DFT results

Crystal	Space group	System	Theory	Remark	Result
monoclinic In$_3$GaAl$_2$P$_6$	Cm	neutral phosphorus vacancy defect (site 5 of 6), pure-element reservoirs, 36-atom supercell	PET-OMat-S (machine-learned potential)	-	energy of formation 2.29 eV
cubic Li$_2$CdGe	Fm$\bar{3}$m	neutral cadmium vacancy defect, pure-element reservoirs, 32-atom supercell	AM05	doubtful: it includes the strain energy of another functional's geometry	energy of formation 0.69 eV
Sc3RhIn3Sn2	P-62m	(10-10) surface, 12.7 Å film	HISS	doubtful: it includes the strain energy of another functional's geometry	γ$_{surf}$ 0.83 J/m2
orthorhombic CrPt$_5$(0 1 0)	Cmmm	film thickness 5.8 Å	HISS	-	magnetic moment per atom 0.63 μ_B/atom
MgZrSb	I4/mmm	-	r2SCAN	-	E$_{form}$ -0.59 eV per atom
Zr$_2$O	-	thin (010)-oriented layer, thickness of about 8 Å, with substitution of the outermost Zr by Ti	PBEsol	-	magnetic moment per atom 0.39 μ_B/atom
AgAs2	P21/c	Cu substituting for Ag, 1 in 8	LDA	doubtful: it includes the strain energy of another functional's geometry	substitution energy -0.05 eV
hexagonal Ca$_2$Mg$_3$Ir	P6$_3$/mmc	lanthanum substituting for calcium, 1 of 12 replaced	r2SCAN	-	length of lattice vector a 5.940 Å; unit-cell parameter c 9.191 Å; mean dopant–neighbour distance over the 16 closest atoms 3.450 Å; volume change per atom 0.600 %